At the r2SCAN+rVV10 level, a freestanding (001)-oriented monoclinic Hf0.5Zr0.5O2 (P21/c) thin film with a thickness of 6 cation layers (Hf and Zr in alternate planes, 2×1 cell, bare, doped with 1 Ta for Hf and 1 N for O per 53 Å² cell, dopants in the outermost cation layer at the face with the lower vacuum level before doping) (remark: not checked against measurements) shows a mean effective coordination number of Ta of 5.1, a mean bond length of Ta of 1.982 Å, a mean Bader charge of Ta of 2.81 e, a mean number of cations bound to N of 4, a mean bond length of N of 2.180 Å and a mean Bader charge of N of -1.67 e.